Calculated properties

K3AuGe4 [Pmmn, no. 59]; r2SCAN; total magnetic moment per atom 0.00 μB per atom
Cd3Ga2Se6 [R3, no. 146]; r2SCAN; modulus of rigidity (G) 16 GPa; Young's modulus E 41 GPa
Ca2MnO4 [I4/mmm]; r2SCAN; volume 11.4 Å³/atom
Ti2NbSi [P42/n, no. 86], (100) facet; r2SCAN; work function 3.86 eV